Simulation summary

optB88-vdW//rev-vdW-DF2 gives the reaction WO2Cl* → WO2* + Cl* on Si-terminated tetragonal WSi2(112) precovered with 12.9 O per nm² (1.24 nm² cell) (remark: the same calculation in rev-vdW-DF2 missed its lab check on clean surfaces' barriers; the surface itself rearranges; the layer rearranges into a higher form than its reference, and a lower one may exist; the saddle has no imaginary mode on a rigid slab; may include a further rebuilding of the surface) an ETS − EIS, with the adsorbed reactant as initial state of 0.30 eV and an Ea of the reverse step, with the products adsorbed apart as the reference of 0.04 eV.
HSE06 predicts that F on O's site next to N on O's site in HfO2 [Pca21] (charge -1, spin 1/2, on the O site with 3 Hf at a mean 2.10 Å and the O site with 4 Hf at a mean 2.18 Å, about C1 symmetry, nucleus: Hf with 7 O at 2.06 to 2.20 Å, 3.3 Å from the atom with the most spin) (remark: hardly checked against measurements for such a metal; this charge is never the stable one; the electron may be partly the host's own; the orbital term is left out, and may be large; the isotropic part lacks core polarization) has an isotropic component of the ¹⁷⁷Hf hyperfine tensor of -10.2 MHz and a dipolar ¹⁷⁷Hf hyperfine coupling constant T (A∥ = a_iso + 2T) of 2.18 MHz.
r2SCAN gives an O atom (bonded to 3 Ga at 1.86 to 1.88 Å) (the 3rd highest in coupling of 3 such) in Ga-Zn-O in the amorphous phase (Ga:Zn at. ratio 2:1) (defect-free, quenched sample 8) (remark: such values missed their lab check; a learned potential made the glass) a ¹⁷O quadrupolar coupling constant C_Q of 5.25 MHz and an asymmetry ηQ of the quadrupole coupling tensor of 0.02.
HISS predicts that an O vacancy holding one H in amorphous In-Hf-Zn oxide (In:Hf:Zn = 3:1:2) (mean over sites) (remark: a learned potential made the glass; not checked against measurements; leaves out levels buried in the valence band, so may be too shallow; some of its traps are shallow in r2SCAN, and may ionise in a larger cell) has a filled KS defect level vs. CBM, q = -1 of -1.73 eV.